Simulation summary

Q: What does r2SCAN give for Ti$_2$MgO$_5$ [C2/c, monoclinic] (at a temperature of 300 K)?
A: The κ$_L$ is 7.3 W/(m·K), the κ$_{lat}$ without phonon-isotope scattering is 7.3 W/(m·K), the phonon thermal conductivity for a grain size of 100 nm is 5.3 W/(m·K), the lattice contribution to the thermal diffusivity is 2.5 mm²/s, the isochoric volumetric heat capacity is 2.89 MJ/(m³ K) and the heat-capacity-weighted mean anharmonic linewidth relative to frequency (%) is 2.5.

Q: What does r2SCAN+U and HSE06 give for VMgO$_2$ [Fd$\bar{3}$m, cubic]?
A: The low-frequency dielectric constant is 9.2.